First-principles data

* In3GaP4 (R3m), neutral antisite In on the P sublattice (In_P) (site 2 of 4), 32-atom cell: DFT-PBEsol mean outward shift of the defect site's first shell of neighbours 0.170 Å, largest shift of a host atom 0.195 Å
* Sb6SeTe8 (P1), neutral missing Sb atom (v_Sb) (site 6 of 6), 30-atom cell: DFT-PBE mean outward shift of the defect site's first shell of neighbours 0.018 Å, largest shift of a host atom 0.194 Å
* Ga4SbAs3 (P-43m), neutral missing Sb atom (v_Sb), 32-atom cell: DFT-PBE mean outward shift of the defect site's first shell of neighbours -0.327 Å, largest shift of a host atom 0.327 Å
* BiSb3Se2Te4 (Cm), neutral antisite Sb on the Se sublattice (Sb_Se) (6-fold site), 30-atom cell: PBE+D3(BJ) mean outward shift of the defect site's first shell of neighbours 0.036 Å, largest shift of a host atom 0.096 Å